DFT results

compound & space group & case & functional & result \\
\hline
CdCrSe$_2$ & R3m & (11-20)-oriented surface, d$_{slab}$ = 6.2 Å & GGA-PBEsol & density of states within about 0.2 eV of the Fermi level 0.384 states/eV per atom; spin polarisation near the Fermi level 99.89 %; largest spin moment on one atom 3.662 μB \\
Zr2CS MAX phase & P63/mmc & (11-20) surface, 5.1 Å film & GGA-PBE & density of states within about 0.2 eV of the Fermi level 0.461 states/eV per atom \\